alpha-NaAlO2 (R-3m) was studied in r2SCAN, at 300 K with vibrations, where its r2SCAN volume at 300 K including vibrational effects equals 9.54 Å3/atom.

rhombohedral GaAl7O12 (No. 148) was studied in r2SCAN, at 300 K with vibrations, where its r2SCAN volume at 300 K including vibrational effects equals 8.74 Å3/atom.

Within r2SCAN, at 300 K with vibrations, rhombohedral Pb2TeSe (No. 166) is found to have a r2SCAN volume at 300 K including vibrational effects of 32.85 Å3/atom.

orthorhombic LaMn4Si2 (No. 65) was studied in r2SCAN, at 300 K with vibrations, where its r2SCAN volume at 300 K including vibrational effects equals 17.94 Å3/atom.

Within r2SCAN, at 300 K with vibrations, orthorhombic V5B6 (No. 65) is found to have a r2SCAN volume at 300 K including vibrational effects of 8.72 Å3/atom.